Simulation summary

GaAs, substitutional Pb on the Ga site (PbGa), net charge +1 e
functional: hybrid DFT (HSE06)
remark: from a small supercell, whose images affect the defect strongly
Pb self-force constant (same in all directions): 10.8 eV/Å²

the gas-phase ion-pair formation e⁻ + BCl2(dmp) → BCl2⁻ + dmp⁺ (rearranged) + e⁻, dmp: 3-dimethylaminopropyl
functional: r2SCAN-D4//ωB97X-D3(BJ)
remark: not checked against measurements
thermodynamic energy threshold E$_{thr}$ at 0 K: 8.98 eV

TiN(111) with a complete O monolayer at the would-be N positions and 1/3 ML of H bound to O, surface O atom (bonded to 3 Ti; level with the adsorbate-free surface's top heavy atom) beside reacted O2 (turned into HO2 (with H from the slab, on Ti)), θ = 1.08 nm⁻²
functional: r2SCAN on r2SCAN+rVV10 geometries
remark: an idealized termination; other products may be lower
Bader effective charge of oxygen in the ground state: -1.23 e
Bader atomic charge q(O) in the core-hole final state, hole charge counted: -0.79 e

amorphous InGaZnO_x (In/Ga/Zn molar ratio 3/2/1), In atom (neighbours O at 2.09, 2.09, 2.13, 2.13 and 2.38 Å; nearest metal Ga at 3.03 Å; 2.26 Å from the defect) at an O vacancy (charge +1; the missing O was bonded to 3 In and 1 Ga; nearest metals In at 1.9 Å, In at 2.3 Å, In at 2.5 Å, Ga at 2.8 Å and In at 3.8 Å)
functional: HSE06 on r2SCAN geometries
remark: a learned potential made the glass; it may ionize in a larger cell; this form is never the stable one in HSE06
spin-up minus spin-down s-electron count in the atomic PAW sphere: 0.022 electrons
p component of the local spin magnetization in the PAW sphere: 0.011 electrons
l = 2 spin population in the atom's PAW augmentation sphere: 0.006 electrons

tetragonal (P42/nmc) ZrO2 with In on 6.25% of the cation sites and Nb on 6.25% of the cation sites, stress-free, one quasi-random Zr28In2Nb2O64 cell
functional: hybrid DFT (HSE06)
remark: not checked against measurements
mean high-frequency relative permittivity: 4.74

Al$_{2}$Cu (I4/mcm), interstitial P (P$_\text{i}$), PH$_{3}$ and H$_{2}$ partial pressures of 1 bar each, compound formation neglected
functional: DFT (r2SCAN)
remark: not checked against measurements
log₁₀ solubility of P (P/host atomic ratio) at 100 °C: -13.3
log₁₀ solubility of P (P/host atomic ratio) at 400 °C: -6.9
log₁₀ solubility of P (P/host atomic ratio) at 800 °C: -3.8

reaction H2* → 2 H* on Ru(0001) precovered with 0.6 cymene per nm², 1.59 nm² cell, cymene: p-cymene
functional: rev-vdW-DF2
remark: this method missed its lab check on clean surfaces' barriers; the clean surface's cell may differ in width
transition-state energy relative to that on the clean surface, both referenced to the gas phase: 0.02 eV

methyl-functionalized amorphous SiO$_{2}$ (model of SiOCH) with 2.8 Si-CH$_{3}$/nm² and 1.4 OH/nm², reaction O-H* + RuCpEt(CO)2 → O-RuEt(CO)2* + CpH (RuCpEt(CO)2 = dicarbonyl(cyclopentadienyl)(ethyl)ruthenium) at a full inhibitor layer of bis(dimethylamino)dimethylsilane (bound by SiMe2(NMe2)2 + H* → SiC4H12N* + C2H7N; 0.7 per nm²), in-plane cell area 1.45 nm², pressure of the gas 10 Pa
functional: transition-state theory on rev-vdW-DF2//r2SCAN+rVV10
remark: not checked against measurements; one patch of a glass that a learned potential made; the slab may have a lower form; with estimated vibrations
log10 of the site-normalized net reaction rate in s⁻¹ at 150 °C, with competing channels neglected: -16.4
log10 of the site-normalized net reaction rate in s⁻¹ at 250 °C, with competing channels neglected: -13.0
log10 of the site-normalized net reaction rate in s⁻¹ at 350 °C, with competing channels neglected: -11.0